| Compound | Symmetry | Case | Method | Work function [eV] |
|---|---|---|---|---|
| IrSiS | P2<sub>1</sub>/c | (0 0 1) face | r²SCAN | 5.26 |
| Ni3Cu | Pm-3m | (111) surface | r²SCAN | 4.95 |
| Ta5W2Mo2B2 | Cmmm | (110) surface | r²SCAN | 3.92 |
| Ta2VRh | Fm-3m | (331) surface | r²SCAN | 4.17 |
| Sr7LaPt2 | Cmmm | (100) surface | r²SCAN | 2.62 |
| Os<sub>5</sub>Zr<sub>4</sub>Sc | P4/m | (1 1 1) face | r²SCAN | 3.80 |
| Ni4H3 | Cmmm | (021) surface | r²SCAN | 5.20 |
| NbZr<sub>2</sub> | P-3m1 | (01-11) face | r²SCAN | 4.04 |